interstitial Bi in amorphous SiO2 (for q = 0, averaged over cells with only the lowest-energy site of each counted) was studied in r2SCAN (remark: a learned potential made the glass), where its atoms-in-molecules (AIM) charge on Bi equals 0.12 e and its M_tot equals 3 Bohr magnetons. RuSn2 (space group I4/mcm) (geometry optimized at the r²SCAN level) was studied in r²SCAN + Boltzmann transport with a constant mean free path (remark: not checked against measurements), where its [ρ(B) − ρ(0)]/ρ(0) (orbital, B ⊥ J, mean of three axes, Bλ = 100 T nm) equals 2.2 %, its [ρ(B) − ρ(0)]/ρ(0) (orbital, B ⊥ J, mean of three axes, Bλ = 1000 T nm) equals 45 %, its longitudinal Lorentz-force magnetoresistance Δρ/ρ_0 (three-axis mean, B × mean free path = 100 T nm) equals 2.0 % and its longitudinal Lorentz-force magnetoresistance Δρ/ρ_0 (three-axis mean, B × mean free path = 1000 T nm) equals 27 %. Within ωB97M-V//PBE0-D3(BJ), the gas-phase reaction SiH2(NHtBu)2 + H2O → SiH2(NHtBu)(OH) + tBuNH2 (remark: not checked against measurements; the barrier from the reactants' complex may be much higher) is found to have a H_TS − ΣH(separated reactants) at 298 K, one step of 72.6 kJ/mol, a Δ‡G (one step, 298 K, 1 bar, from separated reactants) of 120 kJ/mol, a Δ‡G (one step, 500 K, 1 bar, from separated reactants) of 153 kJ/mol and a Δ‡G (one step, 700 K, 1 bar, from separated reactants) of 185 kJ/mol. Within ωB97M-V//ωB97X-D3(BJ), the gas-phase dissociative electron attachment e⁻ + YCl2(NHMe) → YCl2⁻ + NHMe (remark: not checked against measurements) is found to have a thermochemical threshold at 0 K of 2.45 eV. Within r²SCAN+rVV10//rev-vdW-DF2, the reaction SiH2SiH2* → 2 SiH2* on Si-terminated IrSi(011) (axes b < a < c) (remark: the same calculation in rev-vdW-DF2 missed its lab check; an adsorbate has partly split; a pose with a barely broken bond is lower) is found to have a reaction barrier measured from the adsorbed reactant of 0.47 eV. Within PBEsol + Boltzmann transport with a constant mean free path, Sc3Ni4Si4 (space group Immm) (r2SCAN-relaxed structure, a < b < c) (remark: the same calculation in r2SCAN missed its lab check) is found to have an effective carrier density derived from the magnitude of the averaged Hall coefficient at 295 K of 3.20 ×10²² cm⁻³ and a 295 K Hall mobility per nm of MFP of 0.952 cm² V⁻¹ s⁻¹. Within ωB97M-V/C-PCM//B3LYP-D4, the acidic hydrolysis of the SiC or SiCO cluster model Si(CH2SiH3)F2-CH2SiH3 at its Si–C bond by H3O⁺ in the aqueous phase (reactants plus 3 explicit H2O, etchant conc. 1 M, direct non-adduct route) (remark: this method missed its lab check; the change with temperature is unreliable; probably too high, as the hydronium must stay beside the bond) is found to have a log10 of the pseudo-first-order Eyring rate constant per bond in s⁻¹ at 80 °C and 1 mol/L etchant of -16.7 and a log10 of the pseudo-first-order Eyring rate constant per bond in s⁻¹ at 160 °C and 1 mol/L etchant of -12.9. The reaction O-H* + SiH3(NiPr2) → O-SiH2(NiPr2)* + H2 (first ligand exchange) on amorphous SiO2 with 4.1 OH per nm² (1.45 nm² cell) was studied in HSE06-D3(BJ)//r²SCAN+rVV10 (remark: one patch of a glass that a learned potential made), where its E_LUMO of the reacted slab vs. vacuum (any gas-phase product removed) equals -1.58 eV.